- reaction of Ru(CH2CHCHCH2)* with O* forming Ru* and CH2CHCHCH2O* on Ru(10-15): RPBE//rev-vdW-DF2 (remark: an earlier saddle may be higher) reaction barrier referenced to the separately adsorbed reactants 2.59 eV